Computed values

At the DFT-r2SCAN level, SnNiMn [F-43m, cubic] shows a magnetic moment of 1.24 μB/atom.
At the DFT-HSE06 level, Ga2CaSi2As2 [R-3m, rhombohedral] shows a calculated band gap of 0.74 eV.
According to r2SCAN with the coupling to phonons, Zr2Nb3In [P4/mmm] has a Sommerfeld coefficient γ in r2SCAN of 32.25 mJ/(mol K²).
At the DD-RSH-CAM with spin-orbit coupling level, Cs2Te3 [Cmc2_1, orthorhombic] shows a calculated excess of the least direct gap over the band gap by DD-RSH-CAM of 0.04 eV.
According to Boltzmann equation in PET-MAD, on a structure that the potential relaxed and DFT didn't, Al2GaSbAs2 [P3m1, trigonal] (temperature: 300) has a share of the lattice thermal conductivity that is tunnelling between modes at 300 K by the Boltzmann equation in a learned potential of 0.75 %, a share of the heat-carrying phonons' scattering that is by four-phonon collisions at 300 K by the Boltzmann equation in a learned potential of 10.9 %, a free path beyond which half of the heat is carried at 300 K by the Boltzmann equation in a learned potential of 202.9 nm, a lattice thermal conductivity along a at 300 K by the Boltzmann equation in a learned potential of 36.52 W/(m K), a lattice thermal conductivity along b at 300 K by the Boltzmann equation in a learned potential of 36.52 W/(m K) and a lattice thermal conductivity along c at 300 K by the Boltzmann equation in a learned potential of 17.90 W/(m K).
At the r2SCAN+rVV10 level, Be3SiAs2Se2 [Pmc21] shows a bulk modulus of 83 GPa.
At the DFT-r2SCAN level, Ni2BaP8 [Fm-3m, cubic] shows a volume of 19.2 Å³/atom.
At the DFT-r2SCAN level, SnHgCaSr [P4/nmm, tetragonal] shows a density of 6.17 g/cm³ and a cohesive energy of 2.64 eV/atom.